Simulation summary

N on O's site in amorphous InGaZnO4 of low density (5.24 g/cm³), mean over sites; HSE06 (remark: a learned potential made the glass; not checked against measurements, and a related check on crystals missed); reaction energy of filling the O vacancy (negative if favourable) (from ½N2, charge 0 when empty and -1 when filled, Fermi level at the conduction band minimum): 0.25 eV; reaction energy of filling the O vacancy (negative if favourable) (from ½N2, charge +2 when empty and -1 when filled, Fermi level at the conduction band minimum): -0.19 eV
N on O's site in amorphous In-Ga-Zn oxide (In:Ga:Zn = 3:1:2), at an O site originally bonded to Ga at 1.95 Å, In at 2.08 Å, In at 2.19 Å, In at 2.27 Å; HISS (remark: a learned potential made the glass; not checked against measurements, and a related check on crystals missed; one site in one model); reaction energy of filling the O vacancy (negative if favourable) (from ½N2, charge 0 when empty and -1 when filled, Fermi level at the conduction band minimum): 0.33 eV; reaction energy of filling the O vacancy (negative if favourable) (from ½N2, charge +2 when empty and -1 when filled, Fermi level at the conduction band minimum): -1.82 eV
one F atom replacing one O atom in amorphous In-Ga-Zn oxide (In:Ga:Zn atomic ratio 1:3:6), original O-site coordination: 1 Ga + 3 Zn at 1.93, 1.96, 1.99 and 2.05 Å, respectively; DD-PBE0 (remark: a learned potential made the glass; not checked against measurements; one site in one model); reaction energy of filling the O vacancy (negative if favourable) (from ½F2, charge 0 when empty and +1 when filled, Fermi level at the conduction band minimum): -4.07 eV; reaction energy of filling the O vacancy (negative if favourable) (from ½F2, charge +2 when empty and +1 when filled, Fermi level at the conduction band minimum): -4.73 eV
F on O's site in amorphous In-Zn oxide (In:Zn = 2:1), at an O site originally bonded to Zn at 1.98 Å, In at 2.12 Å, In at 2.12 Å, In at 2.59 Å; DD-PBE0 (remark: a learned potential made the glass; not checked against measurements; one site in one model); reaction energy of filling the O vacancy (negative if favourable) (from ½F2, charge 0 when empty and +1 when filled, Fermi level at the conduction band minimum): -5.61 eV; reaction energy of filling the O vacancy (negative if favourable) (from ½F2, charge +2 when empty and +1 when filled, Fermi level at the conduction band minimum): -4.58 eV
amorphous indium gallium oxide (3:1 In:Ga) with one O replaced by N, on a threefold-coordinated O site with Ga (1.81, 1.99 Å) and In (2.10 Å) neighbors in the pristine host; DD-PBE0 (remark: a learned potential made the glass; not checked against measurements, and a related check on crystals missed; one site in one model; includes a lasting rearrangement of the glass); reaction energy of filling the O vacancy (negative if favourable) (from ½N2, charge 0 when empty and -1 when filled, Fermi level at the conduction band minimum): 0.35 eV; reaction energy of filling the O vacancy (negative if favourable) (from ½N2, charge +2 when empty and -1 when filled, Fermi level at the conduction band minimum): 0.13 eV
amorphous indium gallium oxide (1:1 In:Ga) with one O replaced by N, first shell of the O site before the defect is introduced: Ga at 1.83 Å, In at 2.09 and 2.10 Å; DD-PBE0 (remark: a learned potential made the glass; not checked against measurements, and a related check on crystals missed; one site in one model); reaction energy of filling the O vacancy (negative if favourable) (from ½N2, charge 0 when empty and -1 when filled, Fermi level at the conduction band minimum): -0.11 eV; reaction energy of filling the O vacancy (negative if favourable) (from ½N2, charge +2 when empty and -1 when filled, Fermi level at the conduction band minimum): -0.28 eV
amorphous gallium zinc oxide (1:1 Ga:Zn) with one O replaced by N, in place of an O atom that was bonded to two Ga (1.92, 1.96 Å) and two Zn (2.00, 2.21 Å); HSE06 (relaxed in HSE06) (remark: a learned potential made the glass; not checked against measurements, and a related check on crystals missed; one site in one model); reaction energy of filling the O vacancy (negative if favourable) (from ½N2, charge 0 when empty and -1 when filled, Fermi level at the conduction band minimum): -1.23 eV; reaction energy of filling the O vacancy (negative if favourable) (from ½N2, charge +2 when empty and -1 when filled, Fermi level at the conduction band minimum): -2.13 eV
one F atom replacing one O atom in amorphous In-Ga-Zn oxide (In:Ga:Zn atomic ratio 2:1:1), original O-site coordination: 1 Zn + 3 In at 1.98, 2.07, 2.15 and 2.28 Å, respectively; DD-PBE0 (remark: a learned potential made the glass; not checked against measurements; one site in one model); reaction energy of filling the O vacancy (negative if favourable) (from ½F2, charge 0 when empty and +1 when filled, Fermi level at the conduction band minimum): -3.69 eV; reaction energy of filling the O vacancy (negative if favourable) (from ½F2, charge +2 when empty and +1 when filled, Fermi level at the conduction band minimum): -4.74 eV
one N atom replacing one O atom in amorphous In-Ga-Zn oxide (In:Ga:Zn atomic ratio 1:2:1), at the oxygen site whose three bonds to gallium measured 1.88, 1.93 and 1.98 Å before defect formation; HSE06 (relaxed in HSE06) (remark: a learned potential made the glass; not checked against measurements, and a related check on crystals missed; one site in one model; includes a lasting rearrangement of the glass); reaction energy of filling the O vacancy (negative if favourable) (from ½N2, charge 0 when empty and -1 when filled, Fermi level at the conduction band minimum): -0.53 eV; reaction energy of filling the O vacancy (negative if favourable) (from ½N2, charge +2 when empty and -1 when filled, Fermi level at the conduction band minimum): -0.09 eV
amorphous indium zinc oxide (5:1 In:Zn) with one O replaced by N, first shell of the O site before the defect is introduced: Zn at 1.90 Å, In at 2.09 and 2.22 Å; HSE06 (remark: a learned potential made the glass; not checked against measurements, and a related check on crystals missed; one site in one model); reaction energy of filling the O vacancy (negative if favourable) (from ½N2, charge 0 when empty and -1 when filled, Fermi level at the conduction band minimum): 0.43 eV; reaction energy of filling the O vacancy (negative if favourable) (from ½N2, charge +2 when empty and -1 when filled, Fermi level at the conduction band minimum): 3.44 eV
amorphous indium gallium oxide (2:1 In:Ga) with one O replaced by N, nearest neighbors of the original O atom: Ga (1.85 Å), In (2.17 Å), In (2.18 Å), Ga (2.23 Å); DD-PBE0 (remark: a learned potential made the glass; not checked against measurements, and a related check on crystals missed; one site in one model); reaction energy of filling the O vacancy (negative if favourable) (from ½N2, charge 0 when empty and -1 when filled, Fermi level at the conduction band minimum): -0.12 eV; reaction energy of filling the O vacancy (negative if favourable) (from ½N2, charge +2 when empty and -1 when filled, Fermi level at the conduction band minimum): -0.11 eV
one F atom replacing one O atom in amorphous In-Ga-Zn oxide (In:Ga:Zn atomic ratio 2:1:2), first shell of the O site before the defect is introduced: Zn at 1.98 Å, In at 2.08 and 2.09 Å; HSE06 (relaxed in HSE06) (remark: a learned potential made the glass; not checked against measurements; one site in one model); reaction energy of filling the O vacancy (negative if favourable) (from ½F2, charge 0 when empty and +1 when filled, Fermi level at the conduction band minimum): -4.42 eV; reaction energy of filling the O vacancy (negative if favourable) (from ½F2, charge +2 when empty and +1 when filled, Fermi level at the conduction band minimum): -4.32 eV